Simulation summary

| formula | space group | system | theory | remark | result |
|---|---|---|---|---|---|
| aluminum- and scandium-doped HfO2 in the nonpolar Pbcn o-phase (3.12% and 3.12% of cation sites, respectively) with a compensating oxygen deficiency of 1.56% of the O sites | - | stress-free, one quasi-random Hf30AlScO63 cell | PBEsol | not checked against measurements | energy relative to the polar Pca21 phase 59.4 meV per formula unit |
| Mg replacing one Ni atom in the topmost atomic layer of the Ni-terminated (100) surface of δ-Ni2Si | - | axes b < a < c | RPBE on rescaled rev-vdW-DF2 geometries | the same calculation in rev-vdW-DF2 missed its lab check on pure metals; the clean slab may be magnetic; run without spin, though it may be magnetic | substitution energy (Mg taken from solid Mg, Ni returned to ferromagnetic solid Ni) -0.24 eV |
| a-SiO2 with a surface OH coverage of 4.1 per nm² | - | reaction [C2H3O2]* + Mo(C6H6)2 → [C2H3O2]Mo(C6H6)* + C6H6 at a full inhibitor layer of acetic acid (bound by AcOH + OH* → C2H3O2* + H2O; 3.4 per nm²), 1.45 nm² cell, gas at 10 Pa | transition-state theory on HSE06-D3(BJ)//r²SCAN+rVV10 | not checked against measurements; a structure isn't fully relaxed; from a constrained structure, not a true saddle; one patch of a glass that a learned potential made; the slab has a lower form; with estimated vibrations | log10 of the net rate per site in s⁻¹, ignoring competing reactions (150 °C) -18.4; log10 of the net rate per site in s⁻¹, ignoring competing reactions (250 °C) -15.0; log10 of the net rate per site in s⁻¹, ignoring competing reactions (350 °C) -12.7 |
| monoclinic P21/c ZrO2 doped with 3.12% Sn on the cation sites | - | stress-free, one quasi-random Zr31SnO64 cell | LDA | not checked against measurements | computed band gap (counting any defect levels) 3.5 eV |
| N1 V8 | P4_2/mnm, #136 | - | r2SCAN | - | lattice constant a 8.679 Å; lattice constant c 2.959 Å |
| *SiH2N(CH3)2 → *SiHN(CH3)2 + *H on the Co/Si-terminated CoSi(100) facet | - | - | rev-vdW-DF2 | this method missed its lab check | activation barrier from the adsorbed reactant 0.41 eV |
| Zn_i in amorphous LaAlO3 | - | charge +2, mean over cells | DD-PBE0 on r²SCAN geometries | not checked against measurements; a learned potential made the glass; a lower path may be missing | barrier to migrate 10 Å from its lowest site 2.47 eV |
| the reaction cyclo[CH2CH2CH2CHCH]* → cyclo[CH2CH2CHCHCH]* + H* on Al/Ir-terminated IrAl(110) | - | - | rev-vdW-DF2 | this method missed its lab check | activation barrier from the adsorbed reactant 0.81 eV; energy of the transition state relative to the gas-phase reactant -0.59 eV |
| gas-phase dissociation IrCp(CO)(NCMe) → Ir(CO)(NCMe) + Cp | - | NCMe: acetonitrile | PBE0-D3(BJ)//ωB97X-D3(BJ) | not checked against measurements | bond dissociation energy at 0 K 3.13 eV |
| gaseous AlCl2Br | - | name: bromodichloroaluminium | r²SCAN-D4//ωB97X-D3(BJ) | - | adiabatic ionization energy 10.66 eV |
| one Pb atom on free-standing monolayer 1H-MoSe2 with a vacancy of one Mo and all its six Se neighbours | - | - | r²SCAN+rVV10 | not checked against measurements; the empty opening is metastable; the atom falls into the opening, which then holds it | barrier to pass through the sheet from where it lands 0.00 eV |
| COH* → OH* + C* on Si-terminated Mo3Si(110) | - | - | r²SCAN+rVV10//rev-vdW-DF2 | not checked against measurements | reaction energy (each species adsorbed separately) -0.46 eV |
| AlN (aluminum nitride) | P6_3mc, #186 | ordered alloy with Si substituting for 1 of 8 Al atoms, wurtzite structure, neutral Al7SiN8 cell of symmetry P3m1, in tension along [0001], other stresses relaxed | r2SCAN | run without spin, though a magnetic state lies lower at the highest stress | strain energy (at 1% tensile strain) 1.0 meV/atom; strain energy (at 2.5% tensile strain) 6.2 meV/atom; strain energy (at 5% tensile strain) 25.5 meV/atom; strain energy (at 7.5% tensile strain) 57.4 meV/atom; strain energy (at 10% tensile strain) 100.3 meV/atom; strain energy (at 12.5% tensile strain) 149.0 meV/atom |
| (0001) surface of wurtzite CoO bearing 5.7 bridging OH groups per square nanometre, representing cobalt native oxide | - | reaction Ru(EtCp)2 → C14H17Ru* + H* (by C-H scission, and then H2O leaves to the gas, taking the surface's OH with it; Ru(EtCp)2 = bis(ethylcyclopentadienyl)ruthenium), 1.40 nm² cell | r²SCAN+rVV10 | not checked against measurements; other bonds change too | reaction energy (from the separated reactants to the adsorbed products) -0.74 eV; reaction energy (from the separated reactants to the separated products) 0.65 eV; desorption energy of the gaseous product 1.40 eV |
| aqueous cleavage of the Si-O bond of SiF3-OB(OH)3⁻ (a cluster model of borosilicate glass) by water (helped by H3PO4) | - | 3 further explicit waters, etchant at 1 mol/L, associative path | ωB97M-V/C-PCM//B3LYP-D4 | this method missed its lab check; the change with temperature is unreliable | log10 of the Eyring rate per bond in s⁻¹ (80 °C, 1 mol/L of etchant) 7.5; log10 of the Eyring rate per bond in s⁻¹ (160 °C, 1 mol/L of etchant) 6.2 |
| wurtzite GaN with substitutional Zn on 6.25% of cations, charge-compensated by N vacancies on 2.08% of the N sublattice | - | stress-free, one quasi-random Ga45Zn3N47 cell, single domain | r2SCAN | not checked against measurements | piezoelectric constant e33 0.76 C/m²; piezoelectric constant e31 -0.39 C/m²; piezoelectric constant e15 -0.28 C/m²; piezoelectric constant e31,f of a clamped film -0.58 C/m² |
| W (tungsten) | Im-3m, #229 | under a constant hydrostatic tension of 2 GPa, in tension along [111], other stresses relaxed, stress and strain counted from the hydrostatic state | r2SCAN | - | distance between the W-W neighbours that the load stretches most (at 27.5% tensile strain) 3.504 Å; distance between the W-W neighbours that the load stretches most (at 30% tensile strain) 3.573 Å |
| SiMe3(NMe2) adsorbed on GaN(0001), with OH on three in four of the top Ga atoms and H2O on the rest | - | coverage 0.95 per nm², reacted: SiC5H16N (with H from the surface, unbound) | RPBE-D3//r²SCAN+rVV10 | not checked against measurements; the slab has an unscreened polarization field; the surface is metastable, as it has a lower form; other products may be lower | reactive adsorption energy from the gas (negative if exothermic) -0.83 eV |
| amorphous InGaZnO4 (cooled at 3 K/ps) | - | Ga atom (bonded to 4 O at 1.84 to 1.87 Å), defect-free, quenched sample 2 | HSE06 on r²SCAN geometries | such values missed their lab check; a learned potential made the glass | quadrupole coupling C_Q of ⁷¹Ga 10.6 MHz |
| wurtzite zinc oxide | P6_3mc, #186 | vacancy on the O sublattice paired with interstitial H, charge +1, atom: O with 4 Zn at 1.91 to 2.02 Å, 3.2 Å from the defect | r2SCAN | the H fills the vacancy | Bader charge of O (ground state) -1.27 e; change in the Bader charge of O (from the perfect crystal) 0.00 e |
| diamond-cubic Ge | Fd-3m | Ti on Ge's site, net spin 0 μB at charge 0 and 1 μB at charge -1 | HISS | - | mass-weighted displacement ΔQ between the charge states (0/-1) 1.11 amu^½ Å; largest displacement of an atom between the charge states (0/-1) 0.02 Å |
| formation of HCl and Si(OOH)(SiH3)3 from H2O2 and SiCl(SiH3)3 in aqueous solution | - | undissociated molecules at 1 mol/L in pure water, no explicit solvent | DLPNO-CCSD(T)/CBS//B3LYP-D4 plus ωB97M-V/SMD solvation | checked against only a few measurements | Gibbs energy of reaction at 25 °C 35.4 kJ/mol |
| HfSiO4 | I41/amd | vacancy of O next to a vacancy of O, in its lowest form at each charge | HSE06 | an unsure charge correction; its two charges lie on unlike sites or axes; not checked against measurements | pressure coefficient of the transition level's height above the valence band (+4/+2) -16 meV/GPa; pressure coefficient of the transition level's depth below the conduction band (+4/+2) 41 meV/GPa |
| single Fe atom on freestanding monolayer h-BN with a single B vacancy whose 3 rim atoms are exchanged for O | - | at the transition state for passing through | r²SCAN+rVV10 | - | deformation energy of the sheet 2.78 eV |